Computed values

MgTaAu2 (space group P4/mmm)
functional: GGA-PBEsol
density of states within about 0.2 eV of the Fermi level: 0.572 states/eV per atom
mean Fermi velocity: 6.550 10⁵ m/s
shear modulus (Hill average): 52.07 GPa
Young's modulus (Hill average): 138.7 GPa
elastic constant C11: 189.9 GPa
elastic constant C12: 101.9 GPa

Zn2NiCoZr2Sc2 (space group I4mm)
functional: WC
remark: doubtful: the average over energy may be far from the value at the Fermi level itself, and can even change the other way
density of states within about 0.2 eV of the Fermi level: 0.830 states/eV per atom

AlRhZnTa (space group F-43m)
functional: vdW-DF3-opt2
density of states within about 0.2 eV of the Fermi level: 0.567 states/eV per atom
mean Fermi velocity: 3.899 10⁵ m/s

AlYLaAg (space group F-43m), in the MgLaYAl lattice
functional: rev-vdW-DF2
density of states within about 0.2 eV of the Fermi level: 1.002 states/eV per atom
mean Fermi velocity: 2.059 10⁵ m/s

BaCaNi2Si2 (space group P4mm)
functional: vdW-DF3-opt2
density of states within about 0.2 eV of the Fermi level: 0.734 states/eV per atom

NiAuTe2 (space group R-3m)
functional: AM05
density of states within about 0.2 eV of the Fermi level: 0.615 states/eV per atom
mean Fermi velocity: 6.957 10⁵ m/s

RuCo2Si2 (space group I4/mmm), (001) plane strained biaxially by -1%
functional: r²SCAN+rVV10
density of states within about 0.2 eV of the Fermi level: 1.123 states/eV per atom

Au5W (space group Cmmm)
functional: OFR2
density of states within about 0.2 eV of the Fermi level: 0.772 states/eV per atom

IrRu (space group R-3m)
functional: r²SCAN
density of states within about 0.2 eV of the Fermi level: 0.875 states/eV per atom
mean Fermi velocity: 7.226 10⁵ m/s
Drude plasma energy (mean over directions): 10.04 eV
Drude plasma energy (in the basal plane): 10.21 eV
Drude plasma energy (along c): 9.701 eV
resistivity times mean free path, ρλ (mean over directions): 4.002 10⁻¹⁶ Ω m²

Au5Sc (space group F-43m), in the YAu5 lattice
functional: LDA
density of states within about 0.2 eV of the Fermi level: 0.588 states/eV per atom

PdLi5 (space group P-62m), in the Mg5Pd lattice
functional: r²SCAN
density of states within about 0.2 eV of the Fermi level: 0.331 states/eV per atom

PtPd2Mn (space group P4/mmm)
functional: MS-B86bl
density of states within about 0.2 eV of the Fermi level: 0.878 states/eV per atom
mean Fermi velocity: 3.802 10⁵ m/s
spin polarisation near the Fermi level: -2.93 %
largest spin moment on one atom: 4.015 μB

α′-Ag3In (space group Pm-3m), +5.4% shear strain between [110] and [001]
functional: r²SCAN+rVV10
density of states within about 0.2 eV of the Fermi level: 0.283 states/eV per atom
mean Fermi velocity: 12.68 10⁵ m/s
shear stress: 1.952 GPa

Ga4InN3As2 (space group R3m)
functional: vdW-DF2
density of states within about 0.2 eV of the Fermi level: 0.144 states/eV per atom

hexagonal osmium monoboride
functional: BLYP
density of states within about 0.2 eV of the Fermi level: 0.298 states/eV per atom
mean Fermi velocity: 6.742 10⁵ m/s

Pb3Si5 (space group R3m)
functional: HSE
density of states within about 0.2 eV of the Fermi level: 0.029 states/eV per atom